boron nitride(110) surface (space group F-43m, No. 216), optimized 1×1 slab, 19.1 Å thick, cut between layers with spacing d = 1.28 Å, B + N termination at both top and bottom | DFT-r2SCAN (remark: may be a surface state) | E_vac − E_HOMO: 6.90 eV
gaseous WFCl3, name: trichlorofluorotungsten | ωB97X-D3(BJ) | net Hirshfeld charge on the W atom: 0.58 e | net Hirshfeld charge on the F atom: -0.19 e | Hirshfeld net atomic charge on each chlorine: -0.13 e | Hirshfeld spin on W: 1.51 | Hirshfeld spin on F: 0.08 | Hirshfeld spin population on each Cl atom: 0.14
low-density a-InGaZnO4 model with ρ = 5.24 g·cm⁻³, O atom (bonded to 2 Ga and 1 Zn; 2.78 Å from the defect) at an O vacancy (charge +2; the missing O was bonded to 2 Ga and 1 Zn; nearest metals Ga at 2.3 Å, Ga at 2.8 Å, Zn at 3.4 Å and In at 4.0 Å) | HSE06 on r²SCAN geometries (remark: such values missed their lab check; a learned potential made the glass) | NQCC C_Q for ¹⁷O: -4.92 MHz
Al2SiO5 on GaN(0001), O atom (bonded to 1 Si at 1.59 Å and 1 Al at 1.74 Å with an angle of 117°; 5.3 Å into the amorphous Al2SiO5 from the interface at the N face (000-1) of GaN) in a stack | r²SCAN ΔSCF on HSE06 geometries (remark: atoms' shifts narrowly missed their lab check; one small model of the interface) | O 1s binding energy shift relative to the average inside the amorphous Al2SiO5: -0.94 eV
reaction SO2H2(g) + e⁻ → S(O)H2⁺(g) + O⁻(g) + e⁻ | ωB97M-V//ωB97X-D3(BJ) (remark: not checked against measurements) | 0 K thermochemical limit for the reaction: 12.80 eV
2H-tungsten(IV) selenide (space group P6_3/mmc, No. 194), I atom occupying a Se lattice site (ISe), Δμi = 0 for all elements, relative to the elemental phases | rev-vdW-DF2 with HSE06 band edges (remark: not checked against measurements) | defect formation energy at mid-gap: 1.86 eV | most stable charge state with the Fermi level at midgap: 1 e
parallel bilayer of SnS2 on H-MoTe2 in AbA CaB stacking, site order bottom to top, uppercase = anion, coherently strained layers | rev-vdW-DF2 with spin-orbit coupling (remark: not checked against measurements; rough, as the gap is nearly or fully closed; a negative gap means that bands overlap) | computed E_gap: -0.11 eV
P-4m2 Si3Ge containing P_Ge substitutional defects at 3.8×10²⁰ cm⁻³ (3.12% of all Ge sites), ordered alloy phase, periodic dopants in the neutral charge state, undoped r2SCAN lattice vectors, spin-orbit effects omitted | TASK on r²SCAN geometries (remark: the same calculation in HSE06 missed its lab check; the sampled k-points may miss some valleys) | εF − εv: 1.051 eV | electron optical mass: 0.438 m0 | ħω_p: 1.09 eV